DFT results

NaCdCl3 (space group R-3); r2SCAN+rVV10; nearest-neighbour Cd–Cl distance: 2.60 Å; nearest-neighbour Na–Cl distance: 2.72 Å
VFe₉Al₂ intermetallic (space group P4/mmm); r2SCAN; nearest-neighbour Fe–Al distance: 2.52 Å; first-neighbor distance r(Fe–Fe): 2.52 Å; nearest-neighbour V–Fe distance: 2.52 Å
titanium copper gallium silicide (TiCuGaSi) (space group P4/nmm); r2SCAN; nearest-neighbour Cu–Si distance: 2.45 Å; first-neighbor distance r(Ga–Ga): 2.58 Å; nearest-neighbour Ti–Si distance: 2.63 Å
ZnGa₂Al₂ intermetallic (space group Ibam); r2SCAN; first-neighbor distance r(Zn–Zn): 2.40 Å; nearest-neighbour Ga–Al distance: 2.59 Å